First-principles data

HSEsol run on Mn2Ta2CSi2 (I4/mmm, no. 139) (remark: doubtful) finished: K0 = 228 GPa
GGA-PBEsol run on SiSe2 (C2/m, no. 12) finished: K0 = 56 GPa
MACE-MPA-0 (machine-learned potential) run on Sc8Si (I4/mmm), on the lattice of Hf8Si finished: K0 = 75 GPa
vdW-DF3-opt2 run on double perovskite Ba2ZnWO6 finished: K0 = 139 GPa
MACE-MPA-0 (machine-learned potential) run on MnFe2PtCo2 (P4mm, no. 99) finished: K0 = 196 GPa
PET-OMat-S (machine-learned potential) run on Y2Ir4InGe3 (P-4m2) finished: K0 = 144 GPa
PET-MAD-S 1.6 (machine-learned potential) run on Ba5SrLa2Zn8 (I4/mmm, no. 139) finished: K0 = 29 GPa
rev-vdW-DF2 run on HCl (Pnma, no. 62), at 1.5 gigapascals finished: K0 = 15 GPa [measured: HCl (solid) at ambient pressure: bulk modulus = 0.79 GPa]
PET-OMat-S (machine-learned potential) run on Sc6Te2S (C2/m, no. 12) finished: K0 = 73 GPa
PET-OMat-S+D3(BJ) (machine-learned potential) run on InScCl6 (C2, no. 5) finished: K0 = 15 GPa
SevenNet-0 (machine-learned potential) run on Ga2Al2NP3 (P3m1, no. 156) finished: K0 = 90 GPa
GGA-PBEsol run on ZrAgGe2 (P4/nmm, no. 129) finished: K0 = 122 GPa
GFN1-xTB (tight binding) run on rhombohedral WS2 (remark: doubtful: it relaxed to a cell whose proportions differ from the given one's by over 8%) finished: K0 = 62 GPa [measured: WS2 (P63/mmc): bulk modulus = 61 GPa]
r²SCAN run on Mn5Fe3 (Cmmm) (remark: doubtful) finished: K0 = 111 GPa
MACE-MPA-0 (machine-learned potential) run on TaFeAgO6 (P312, no. 149) finished: K0 = 97 GPa
PET-OMat-S (machine-learned potential) run on Mg2Zn2STe3 (R3m, no. 160) finished: K0 = 39 GPa
GGA-PBEsol run on BaSiOSe2 (P212121) finished: K0 = 30 GPa
SevenNet-0 (machine-learned potential) run on Na2Ge4O9 (Pca21) finished: K0 = 69 GPa
MACE-MPA-0 (machine-learned potential) run on ScCo2Sn (Pm-3m, no. 221) finished: K0 = 128 GPa
MACE-MPA-0 (machine-learned potential) run on AgCu2GaTe4 (I-42m) finished: K0 = 43 GPa
PET-OMat-S (machine-learned potential) run on PbMgSe2 (Cm, no. 8) finished: K0 = 51 GPa
MACE-MPA-0 (machine-learned potential) run on Mo2CrPtN (P4/mmm, no. 123) finished: K0 = 279 GPa
r²SCAN run on CoAu2In (Pmmm) (remark: doubtful: it relaxed to a cell whose proportions differ from the given one's by over 8%) finished: K0 = 126 GPa
PET-MAD-S 1.6 (machine-learned potential) run on Zr2Sn (P4/nmm, no. 129) finished: K0 = 96 GPa
rigid-ion Morse (force field) run on Ba2SrO3 (C2/m, no. 12), chemically ordered, C2 finished: K0 = 62 GPa
PET-OMat-S (machine-learned potential) run on CoAu4Cu5 (P3m1, no. 156) finished: K0 = 136 GPa
HSE run on TlNa4Cl5 (Immm, no. 71) finished: K0 = 22 GPa
PET-OMat-S (machine-learned potential) run on WRu8 (I4/mmm, no. 139) finished: K0 = 288 GPa
GGA-PBEsol run on FePdAl2 (P4/mmm, no. 123) finished: K0 = 184 GPa
r²SCAN run on Sc5HfCu4 (P4/mmm, no. 123) finished: K0 = 91 GPa
HSE run on NiMoSb2 (P6_3/mmc, no. 194) finished: K0 = 146 GPa
WC run on MgCu2HfTe4 (I-42m, no. 121) finished: K0 = 54 GPa